With rev-vdW-DF2//r²SCAN+rVV10, we obtain for the etch step *RuO + *Cl → RuOCl(g) (the Ru is an adatom, and takes Cl from the terrace) on Ru(0001) with a terrace Cl density of 6.0 per nm² (1.01 nm² surface cell) (remark: not checked against measurements; a structure isn't fully relaxed; its electronic state is in doubt; other bonds change too; the open-shell product is less sure; the product is barely a minimum) a desorption energy of the gaseous product of 4.39 eV.
With DFT (r2SCAN), we obtain for a Ga atom (bonded to 5 O; 3.30 Å from the defect) at interstitial H (charge -1; as H on metal; nearest metals In at 1.8 Å, Ga at 2.1 Å, In at 2.3 Å, Ga at 3.3 Å and In at 3.4 Å) in amorphous InGaO_x (In/Ga = 1/1) (remark: not checked against measurements; a learned potential made the glass; usually not the lowest form at this charge; without the cell's charged background, about 0.2 eV higher per unit of positive charge; with the core hole its sign may differ) an initial-state Ga 1s binding-energy shift (relative to its element's mean in the defect-free film) of -0.20 eV and an initial-state Ga 1s binding-energy shift (relative to the same atom without the defect) of -0.16 eV.
With r²SCAN+rVV10, we obtain for the band of the Si-O stretch of OH bonded to Si (mixed with the motion of the slab's own bonds; bend of OH bonded to Si; 3 modes per cell) at the reacting site after the step Hf-O-H* + HfCl4 → Hf-O-HfCl3* + HCl (earlier: HfCl4 binds at O-H and loses Cl as HCl, then H2O replaces the grafted group's Cl with OH, releasing HCl (three times)) on alpha-cristobalite SiO2 (101) surface carrying 4.9 × 10¹⁴ single silanols/cm² (cell area 1.6 nm²) (remark: the product may have lower forms) a mean length of the stretching bonds of 1.619 Å, a Cartesian force constant between the bond's two atoms (along the bond) of 28.1 eV/Å² and a share of the named motion in the band of 44 %.
With ωB97X-D3(BJ), we obtain for the first-order saddle point on the gas-phase ligand-exchange pathway from SiCl(CH3)3 + AlH3 to SiHCl(CH3)2 + AlH2(CH3) (reaction path with 2S+1 = 1) a Si-C distance (breaking bond) of 2.45 Å, a Si-C Mayer bond order (breaking bond) of 0.42, a Al-H distance (breaking bond) of 1.67 Å, a Al-H Mayer bond order (breaking bond) of 0.41, a Si-H distance (forming bond) of 1.64 Å and a Si-H Mayer bond order (forming bond) of 0.48.